| formula | space group | case | functional | remark | result |
|---|---|---|---|---|---|
| BaW6O18 | P6mm | - | r2SCAN+U | - | average net Bader charge per Ba atom 1.77 e; average net Bader charge per W atom 3.18 e; average net Bader charge per O atom -1.16 e |
| NaSrTbCl$_6$ | No. 163 | - | r2SCAN+rVV10 | 4f levels left out | ΔE$_{hull}$ 30 meV per atom; crystal density 3.13 g/cc |
| Pr$_3$UO$_6$Cl$_3$ | No. 176 | - | r2SCAN shifted to the HSE06 gap | - | long-wavelength refractive index 2.10; electronic contribution to the dielectric constant 4.40; real refractive index (589 nm) 2.16; Δn (long-wavelength limit) 0.039; refractive-index anisotropy at 589 nm 0.045; ν$_d$ 24 |
| Sr₂Ag₂USe₅ | C2/m, monoclinic | - | r2SCAN+rVV10 | - | selenium 4p band centre (filled states only, valence band top at zero) -2.81 eV |
| Zr$_2$Ru$_3$Bi$_2$ | No. 160 | - | r2SCAN + SOC | - | valence-band spin-orbit splitting Δ$_{SO}$ 0.18 eV; valence-band spin splitting 0.00 meV; k-linear spin-splitting coefficient of the valence band 0.15 eV Å; spin splitting of the conduction band 18 meV |
| YBiO$_4$ | No. 14 | - | r²SCAN | - | average net Bader charge per Y atom 2.29 e; average net Bader charge per Bi atom 2.63 e; average net Bader charge per O atom -1.23 e |
| Bi$_2$AlS$_4$I | No. 12 | - | HSE06 | - | calculated electronic band gap 2.27 eV |
| CaMnSbO$_6$ | No. 163 | - | r2SCAN+U | - | worst-axis ρ$_{0λ}$ 75.8 ×10⁻¹⁶ Ω m²; transport spin polarization P$_t$ 100 % |
| V$_5$Mo$_4$Re | No. 123 | - | r²SCAN | - | worst-axis ρ$_{0λ}$ 9.99 ×10⁻¹⁶ Ω m² |
| HgCd$_2$ | No. 139 | - | r²SCAN | - | σ$_{abs}$/V for a small spherical nanoparticle in water at λ = 400–700 nm 7.3 μm²/μm³; σ$_{abs}$/V for a small spherical nanoparticle in water at λ = 700–1350 nm 2.6 μm²/μm³ |
| BaCo3V2O8(OH)2 | R-3m | - | r2SCAN+U | Some of its fitted couplings may be false, so none of these values can be relied on | average spin moment per Co atom including induced moments 3 μ_B |
| ZrCoSi | No. 62 | - | r²SCAN | - | magnitude of the Co quadrupole coupling constant 38.1 MHz; highest zero-field quadrupole resonance frequency of the Co nuclei 7.56 MHz; principal component of the electric field gradient at the silicon site 1.57 ×10²¹ V/m²; electric field gradient asymmetry η at the silicon nucleus 0.97 |
| SrRhSn$_3$ | No. 107 | - | r²SCAN | - | DOS at E$_F$ 0.35 per eV per atom |
| SrAuSn | No. 62 | - | r²SCAN | - | reflectance at 450 nm 50 %; reflectance at 550 nm 51 %; reflectance at 633 nm 47 %; reflectance at 650 nm 46 % |
| Zr$_5$Ru$_6$Sn | No. 71 | 99Ru Mössbauer spectrum | r²SCAN | - | mean IS (vs. metallic Ru) -0.21 mm/s |
| Ca$_3$GaSb$_3$ | No. 64 | - | r2SCAN+rVV10 | - | energy separation between the two highest valence bands 0.00 eV |